We ran HSE06 on NbMoCN in P-3m1 (2 + 2 superlattice) (remark: doubtful: it includes the strain energy of another functional's geometry) and found that its enthalpy of formation is -0.47 eV per atom.
When ordered PbHgS1.5Se0.5 in R3m is calculated with r²SCAN+rVV10 (remark: doubtful: it includes the strain energy of another functional's geometry), the enthalpy of formation is -0.39 eV per atom.
We ran r2SCAN on AgCuCoSn in Pmmm and found that its enthalpy of formation is 0.28 eV per atom.
We ran HSE06 on ordered ScTa0.5Nb0.5N2 in R3m (2 + 2 superlattice) and found that its enthalpy of formation is -1.70 eV per atom.
When CdTi2C in R-3m is calculated with PET-OMAD-S (machine-learned potential), the enthalpy of formation is -0.62 eV per atom.
We ran LAK on Nb6GeSb in Pm-3 (1 + 1 superlattice) (remark: doubtful: it includes the strain energy of another functional's geometry) and found that its enthalpy of formation is -0.29 eV per atom.
When NbSiAs in P4/nmm is calculated with r2SCAN, the enthalpy of formation is -0.65 eV per atom.
We ran r2SCAN on Cu2CdGeSe2S2 in Fmm2 (1 + 1 superlattice) and found that its enthalpy of formation is -0.47 eV per atom.
When Y2RuZnB in P4/mmm is calculated with MACE-MPA-0 (machine-learned potential), the enthalpy of formation is -0.27 eV per atom.
When MgPd3Cu2 in P-3m1 is calculated with LDA (remark: doubtful: it includes the strain energy of another functional's geometry), the enthalpy of formation is -0.35 eV per atom.
When ReB in I4_1/amd is calculated with PBEsol, the enthalpy of formation is -0.12 eV per atom.
We ran PBEsol on Hf2CuPd in Pmm2 (3 + 3 superlattice) and found that its enthalpy of formation is -0.41 eV per atom.
We ran rev-vdW-DF2 on a two-dimensional (2D) nanosheet of iron(II) chloride and found that its enthalpy of formation is -0.79 eV per atom.
When Li2AuSb in F-43m is calculated with PBEsol, the enthalpy of formation is -0.55 eV per atom.
When Rh6FeIr in P-6m2 (1 + 1 superlattice) is calculated with WC (remark: doubtful: it includes the strain energy of another functional's geometry), the enthalpy of formation is -0.02 eV per atom.
Experimentally, CV2 (phase not stated) has a formation enthalpy of -147.4 kJ/mol. We ran PET-MAD-S 1.6 (machine-learned potential) on CV2 in P-3m1 and found that its enthalpy of formation is -0.60 eV per atom.